Simulation summary

Task: estimate the DD-r²SCAN + one-dimensional multiphonon theory with HSE06 coupling result for a N_i center in AlN (total spin moment of 0 μB in the +3 charge state and 1 μB in the +2 charge state) (remark: the carrier changes its orbital on the way; the repulsion is overstated; such values missed their lab check badly, and real capture can be far faster).
Answer: σp(T = 300 K) for direct multiphonon capture of a hole at a defect of charge +2 1.8e-24 cm²

Q: What does HISS + one-dimensional multiphonon theory with HSE06 coupling give for the Al_Si–Si_C center in 4H-SiC (on the quasi-cubic site of C and the quasi-cubic site of Si, net spin 0 μB at charge +1 and 1 μB at charge 0) (remark: such values missed their lab check badly, and real capture can be far faster)?
A: The σp(T = 300 K) for direct multiphonon capture of a hole at a defect of charge 0 is 1.4e-17 cm².

Q: What does DD-r²SCAN + one-dimensional multiphonon theory with HSE06 coupling give for the Pt_Si–Li_i center in Si (total spin moment of 1 μB in the 0 charge state and 2 μB in the -1 charge state) (remark: the spin is unsure; such values missed their lab check badly, and real capture can be far faster)?
A: The electron capture cross section by direct multiphonon emission at room temperature for the defect in charge state 0 is 1.5e-16 cm².

Task: estimate the r²SCAN + one-dimensional multiphonon theory with HSE06 coupling result for the Al_Si–As_Si center in α-quartz SiO2 in No. 154 (total spin moment of 1 μB in the +1 charge state and 0 μB in the 0 charge state) (remark: from an extrapolated curve; such values missed their lab check badly, and real capture can be far faster).
Answer: σp(T = 300 K) for direct multiphonon capture of a hole at a defect of charge 0 4.4e-17 cm²

Q: What does r²SCAN + one-dimensional multiphonon theory with HSE06 coupling give for a Cd_In center in bixbyite In2O3 (6-fold O-coordinated In site, mean distance 2.19 Å, total magnetic moment 2 μB for q = +1 and 1 μB for q = 0) (remark: the same atoms are lower as another defect; from an extrapolated curve; other routes probably dominate; such values missed their lab check badly, and real capture can be far faster)?
A: The electron capture cross section by direct multiphonon emission at room temperature for the defect in charge state +1 is 3.4e-23 cm².

Q: What does r²SCAN + one-dimensional multiphonon theory with HSE06 coupling give for the Li_Ga–Sc_Ga center in GaN (total spin moment of 1 μB in the -1 charge state and 0 μB in the -2 charge state) (remark: other routes probably dominate; depends on where the coupling is taken; such values missed their lab check badly, and real capture can be far faster)?
A: The electron capture cross section by direct multiphonon emission at room temperature for the defect in charge state -1 is 4.4e-23 cm².

Task: estimate the HSE06 + one-dimensional multiphonon theory result for a N_i center in monoclinic ZrO2 in No. 14 (total spin moment of 1 μB in the -2 charge state and 0 μB in the -3 charge state) (remark: one charge is never the lowest (negative U); the carrier changes its orbital on the way; the host also self-traps holes; from an extrapolated curve; other routes probably dominate; such values missed their lab check badly, and real capture can be far faster).
Answer: σp(T = 300 K) for direct multiphonon capture of a hole at a defect of charge -3 5.8e-17 cm², σp(T = 150 K) for direct multiphonon capture of a hole at a defect of charge -3 3.1e-17 cm², σp(T = 450 K) for direct multiphonon capture of a hole at a defect of charge -3 1.2e-16 cm², nonradiative hole capture coefficient at room temperature, direct multiphonon emission, for a centre initially in charge state -3 3.7e-10 cm³/s and Ea of the hole-capture cross-section σp(T) around 300 K (initial charge state q = -3) 0.04 eV

Task: estimate the HISS + one-dimensional multiphonon theory with HSE06 coupling result for a C_Si center in β-Si3N4 (total spin moment of 1 μB in the +1 charge state and 0 μB in the 0 charge state) (remark: one vibration describes it poorly; from an extrapolated curve; such values missed their lab check badly, and real capture can be far faster).
Answer: σp(T = 300 K) for direct multiphonon capture of a hole at a defect of charge 0 1.8e-16 cm²

Q: What does HISS + one-dimensional multiphonon theory with HSE06 coupling give for a C_O center in HfZrO4 in No. 7 (O site, 2 Hf + 2 Zr neighbours at a mean 2.19 Å, net moment 0 μB at charge +4 and 1 μB at charge +3, metastable form at charge +4) (remark: it has rearranged away from the named sites; the host also self-traps holes; the repulsion is overstated; depends on where the coupling is taken; such values missed their lab check badly, and real capture can be far faster)?
A: The σp(T = 300 K) for direct multiphonon capture of a hole at a defect of charge +3 is 4.1e-22 cm².

Q: What does HISS + one-dimensional multiphonon theory with HSE06 coupling give for Zr on Ga's site next to a vacancy of O in beta-Ga2O3 in C2/m (on the Ga site with 6 O neighbours at a mean 2.00 Å and the O site with 3 Ga neighbours at a mean 1.87 Å, net spin 1 μB at charge +2 and 0 μB at charge +1, in a metastable form at charge +2) (remark: one charge is never the lowest (negative U); the pair isn't bound at some charges; other routes probably dominate; such values missed their lab check badly, and real capture can be far faster)?
A: The electron capture cross section by direct multiphonon emission at room temperature for the defect in charge state +2 is 4.8e-17 cm².

Q: What does r²SCAN + one-dimensional multiphonon theory with HSE06 coupling give for a Sn_As center in GaAs (total spin moment of 1 μB in the 0 charge state and 0 μB in the -1 charge state) (remark: depends on the cell's size; from an extrapolated curve; near or past the s-wave limit, so it only shows fast capture; such values missed their lab check badly, and real capture can be far faster)?
A: The σp(T = 300 K) for direct multiphonon capture of a hole at a defect of charge -1 is 1.8e-13 cm².

Task: estimate the DD-r²SCAN + one-dimensional multiphonon theory with HSE06 coupling result for a N_O center in rutile GeO2 (total spin moment of 1 μB in the 0 charge state and 0 μB in the -1 charge state) (remark: other routes probably dominate; such values missed their lab check badly, and real capture can be far faster).
Answer: σp(T = 300 K) for direct multiphonon capture of a hole at a defect of charge -1 9.7e-19 cm²

Task: estimate the HSE06 + one-dimensional multiphonon theory result for the W_Hf–V_O center in baddeleyite-type HfO2 (4-fold Hf-coordinated O site, mean distance 2.20 Å, total magnetic moment 1 μB for q = +1 and 2 μB for q = 0) (remark: other routes probably dominate; such values missed their lab check badly, and real capture can be far faster).
Answer: electron capture cross section by direct multiphonon emission at room temperature for the defect in charge state +1 2.3e-18 cm², electron capture cross section by direct multiphonon emission at 150 K for the defect in charge state +1 1.2e-18 cm², electron capture cross section by direct multiphonon emission at 450 K for the defect in charge state +1 6e-18 cm², electron trapping coefficient at room temperature via direct multiphonon emission, trap charge state +1 prior to capture 2.1e-11 cm³/s and apparent activation energy for thermally activated electron capture, from σn(T) near 300 K, capture at charge +1 0.05 eV